Calculations on the (11-20) facet of YScPd2Ga2 (#164) (film thickness 8.8 Å) with WC yield a computed band gap of 0.00 eV. Calculations on the (111) facet of Sc2Ir6B (#225) (film thickness 9.2 Å) with r2SCAN+SOC yield a work function of 5.12 eV. Calculations on the neutral point defect N_i in Ni8Cu3 (#12) (Ni-rich case, periodic cell with 33 atoms) with PBEsol yield a defect formation energy of 0.16 eV. With PBEsol, we obtain for the neutral point defect V_Se (site 3 of 3) in Sn2GeSe3 (#156) (24-atom supercell, elemental reference states) a defect formation energy of 2.04 eV. With vdW-DF3-opt2, we obtain for RbCuF3 (I4/mcm) (remark: doubtful: it includes the strain energy of another functional's geometry) an energy of formation of -2.19 eV per atom. Calculations on the (0001) facet of Sc4Pd2Ag (#166) (film thickness 14.8 Å) with PBEsol yield a density of states within about 0.2 eV of the Fermi level of 0.995 states/eV per atom. Calculations on the (100) facet of Hg2ZnS3 (#36) (film thickness 12.1 Å) with PET-OMat-S (machine-learned potential) yield a surface energy of 0.16 J/m². Calculations on HfPt4S2Se8 (#164) with rVV10 yield a density of states within about 0.4 eV of the Fermi level of 0.241 states/eV per atom. With r2SCAN+SOC, we obtain for the (110) facet of InSnI3 (#12) (film thickness 8.6 Å) (remark: doubtful: it includes the strain energy of another functional's geometry) a surface energy of 0.09 J/m². With PBEsol, we obtain for the point defect As_Te (site 2 of 2) in Cd7S2Se3Te2 (#8) (on 1 of 6 sublattice sites) (remark: doubtful) a net spin moment of the cell of 0.111 μB and a largest spin moment on one atom of 0.025 μB. With r²SCAN, we obtain for the point defect Nb_Hf (site 1 of 2) in Hf3ZrC4 (#123) (on 1 of 12 sublattice sites) a substitution energy of 0.66 eV. With r²SCAN, we obtain for the neutral point defect Rh_i in La4Rh3 (#220) (28-atom simulation cell) (remark: doubtful: the average over energy may be far from the value at the Fermi level itself, and can even change the other way) a density of states within about 0.4 eV of the Fermi level of 0.567 states/eV per atom. With r²SCAN, we obtain for a 2D form of HfSbS4 a work function of 5.95 eV. Calculations on the (001) facet of Ca2W2N5 (#12) (film thickness 11.4 Å) with optB88-vdW yield a work function of 3.08 eV. Calculations on the point defect As_S (next to 2 Au) in LaAuS2 (#7) (on 1 of 16 sublattice sites) with PBEsol (remark: doubtful: this method may have relaxed the cell to another structure than the given one) yield a computed widest gap near the Fermi level of 0.912 eV and a computed gap between filled and empty levels of 0.140 eV. With TASK, we obtain for FrAt (Pm-3m) a mean electron mass of 0.26 electron masses.